DFT results

| compound | system | functional | remark | ¹⁷O quadrupolar coupling constant C_Q [MHz] | asymmetry ηQ of the quadrupole coupling tensor |
|---|---|---|---|---|---|
| amorphous InGaZnO4 (a-InGaZnO4) | O atom (bonded to 2 In, 1 Ga and 1 Zn; 3.75 Å from the defect) at an O vacancy (charge +2; the missing O was bonded to 3 In and 1 Ga; nearest metals Ga at 2.2 Å, In at 2.2 Å, In at 2.3 Å, In at 2.6 Å and Ga at 3.4 Å) | DFT-r2SCAN | such values missed their lab check; a learned potential made the glass | 3.57 | 0.40 |